Simulation summary

Formula, Symmetry, System, Theory, Remark, Result
ordered BeSe0.25Te0.75, P-4m2, at 2 GPa, GFN1-xTB (tight binding), -, min. optical phonon freq. at Γ (imag. as negative) 94.65 cm⁻¹
AuPS2, Cm, -, rVV10, -, min. optical phonon freq. at Γ (imag. as negative) 84.18 cm⁻¹
KLaTi2O6, C2/m, -2% uniaxial strain along [010], DFT-r2SCAN, -, min. optical phonon freq. at Γ (imag. as negative) 45.80 cm⁻¹; direction-averaged optical dielectric constant 3.506; n_∞ (orientational average) 1.873
CaReF6, R-3, -, DFT-PBEsol, doubtful: this method may have relaxed the cell to another structure than the given one, min. optical phonon freq. at Γ (imag. as negative) 25.98 cm⁻¹